DFT results

At the rev-vdW-DF2//r2SCAN+rVV10 level, the reaction O-Mg(C5H5)* + O3 → O-Mg(C5H5O3)* (oxidant's insertion; following O-H* + MgCp2 → O-Mg(C5H5)* + CpH; the grafted Mg is bonded to one O and one OH of the surface) on α-cristobalite SiO2(101) with 4.9 single silanols per nm² (1.63 nm² cell) (remark: not checked against measurements; a barrierless path may exist; a higher saddle may lie on the way; a spin crossing wasn't calculated; one determinant describes ozone poorly; other bonds change too; the saddle covers only part of the step; the saddle may be that of another motion) shows an E$_{act}$, measured from the start of the reaction coordinate of 0.00 eV and a ΔE$_{TS}$ with reactants at infinite separation as reference of -2.04 eV.